First-principles data

Crystal  Space group  System  experiment  Method  Remark  Result
rhombohedral Si4C3Sn  R3m  -  -  PET-OMat-S (machine-learned potential)  -  lowest optical-branch frequency at the BZ center (negative for an imaginary mode) 105.3 cm⁻¹
orthorhombic Zr6NO2  Pnnm  neutral N-site vacancy, simulation box of 36 atoms  -  r2SCAN+D3(BJ)-ATM  -  DOS within ~0.4 eV of EF 0.533 states/eV per atom
monoclinic Zr5Ru  C2/m  -  -  rev-vdW-DF2  -  DOS within ~0.4 eV of EF 1.161 states/eV per atom
orthorhombic Ti2VSi3  Amm2  -  -  PET-MAD-S 1.6 (machine-learned potential)  -  Voigt–Reuss–Hill shear modulus 90.54 GPa; VRH Young's modulus 224.2 GPa; Poisson's ratio (Hill) 0.238; longitudinal wave velocity of the polycrystalline aggregate 7.562 km s⁻¹; transverse elastic wave velocity in the polycrystal 4.433 km s⁻¹; Debye temperature from elastic constants 609.0 K
orthorhombic HfPt3Pd4(010) slab  Immm  thickness t = 9.9 Å  -  DFT-PBEsol  -  surface energy 2.19 J/m^2
tetragonal Rh2Ni2AsP  P4mm  substitutional Pt impurity at the Rh site (next to 1 P), 1/8 substitution  -  DFT-PBEsol  -  substitution energy E_sub 0.83 eV
Am  I4/mmm  neutral Am vacancy, 32-atom cell  -  DFT-PBEsol  -  avg. 1NN radial relaxation around the defect (+ outward, − inward) -0.089 Å; maximum host-atom displacement 0.214 Å
Zn2SnSiO6  C2  Bi substituting for Sn, 1 in 4  -  DFT-r2SCAN  -  cell length a 10.26 Å; b lattice parameter 9.872 Å; unit-cell parameter c 5.662 Å; average distance from the dopant site to its 4 nearest neighbors 2.141 Å; ΔV/V (per-atom volumes) 2.292 %
rhombohedral YSc3Ni4  R-3m  -  -  DFT-PBEsol  -  formation energy from the elements -0.45 eV atom⁻¹
orthorhombic Ag2ZnF5(001) slab  Cmcm  thickness t = 15.9 Å  -  SevenNet-l3i5 (machine-learned potential)  -  surface energy 0.15 J/m^2
tetragonal MnCoNi2(100) slab  I4/mmm  thickness t = 3.5 Å  -  DFT-PBEsol  -  WF 4.54 eV
hexagonal HfZrCS  P63mc  substitutional Br impurity at the S site, 1/8 substitution  -  r2SCAN+SOC  -  DOS within ~0.4 eV of EF 0.248 states/eV per atom
tetragonal BaNb4O6  P4/mmm  -  a = 4.182, c = 8.213 Å (X-ray diffraction)  DFT-r2SCAN  -  cell length a 4.192 Å; unit-cell parameter c 8.216 Å
tetragonal MgTaRh2  P4/mmm  substitutional W impurity at the Ta site, 1/8 substitution  -  DFT-r2SCAN  -  DOS within ~0.4 eV of EF 0.514 states/eV per atom
orthorhombic Ag5Sn  Cmmm  -  -  r2SCAN+D3(BJ)  -  DOS within ~0.2 eV of EF 0.281 states/eV per atom
monoclinic WInO4  P21/c  -  -  PET-OMAD-S (machine-learned potential)  -  Voigt–Reuss–Hill shear modulus 81.06 GPa; VRH Young's modulus 211.2 GPa; Poisson's ratio (Hill) 0.303; longitudinal wave velocity of the polycrystalline aggregate 5.884 km s⁻¹; transverse elastic wave velocity in the polycrystal 3.130 km s⁻¹; Debye temperature from elastic constants 453.2 K
rhombohedral Sc2SiSe(11-20) slab  R-3m  thickness t = 3.8 Å  -  HSE12s  doubtful: this k-mesh is coarse for a metal  valence band maximum below the vacuum level 4.61 eV
monoclinic Zr2Ta2WC5  C2/m  neutral Zr-site vacancy, 30 atoms per supercell, pure elements as reference  -  vdW-DF3-opt1  doubtful: it includes the strain energy of another functional's geometry  E_form 5.89 eV
tetragonal SrCu2SiS4  I-42m  -  -  r2SCAN+SOC  doubtful: it includes the strain energy of another functional's geometry  formation energy from the elements -1.05 eV atom⁻¹
monoclinic HfVSnS6  Cm  free-standing 2D crystal, 1 layer thick  -  rVV10  -  cleavage energy 0.39 J/m^2
monoclinic SrCa2YPd  P2/m  substitutional Ni impurity at the Pd site, 1/6 substitution  -  DFT-PBEsol  -  DOS within ~0.4 eV of EF 0.870 states/eV per atom
cubic HfZrCr4  F-43m  neutral Cr-on-Hf antisite defect, 24 atoms per supercell, pure elements as reference  -  DFT-PBEsol  -  E_form 1.59 eV
monoclinic Pb2Ti3O8(110) slab  C2/m  thickness t = 16.0 Å  -  LDA+U  -  valence band maximum below the vacuum level 5.55 eV
orthorhombic CdSe  Pmmn  -  CdSe (α (hexagonal), P63mc): formation enthalpy -136 kJ/mol, or -0.705 eV/atom (298 K)  DFT-HSE06  -  formation energy from the elements -0.69 eV atom⁻¹
monoclinic Sr3Cu2Sn4(110) slab  C2/m  thickness t = 8.5 Å  -  BEEF-vdW  -  DOS within ~0.2 eV of EF 0.673 states/eV per atom
KCuTe  -  thin film exposing the (11-20) face, approximately 11 Å thick, indexed in the ordered unit cell, with Na on the outermost K sites  -  DFT-PBEsol  -  valence band maximum below the vacuum level 4.44 eV
trigonal PbSe  P-3m1  neutral Se-on-Pb antisite defect, simulation box of 36 atoms  undoped PbSe (NaCl type, Fm-3m): band gap 0.26 eV (at L)  DFT-HSE06  doubtful: the cell's symmetry or starting geometry may have kept it from a lower structure  calculated largest gap near EF 0.513 eV; calculated gap between the highest occupied and lowest unoccupied levels 0.000 eV
rhombohedral BaSr2La4O9  R3  -  -  DFT-PBEsol  -  atomic volume 18.5 Å³ per atom
rhombohedral Ta2Co3Ru  R-3m  -  -  DFT-PBEsol  doubtful  magnetic moment per atom 0.07 μ_B/atom
TaMnFeSn  F-43m  neutral Mn vacancy, 32-atom cell  -  DFT-r2SCAN  doubtful  avg. 1NN radial relaxation around the defect (+ outward, − inward) -0.083 Å; maximum host-atom displacement 0.112 Å
Na3Ba3As2Bi  P-62m  (10-10) surface, 14.2 Å film  -  HISS+SOC  -  calculated bandgap 0.63 eV
orthorhombic Ca6PdAu5(010) slab  Cmmm  thickness t = 22.6 Å  -  DFT (LDA)  -  WF 3.16 eV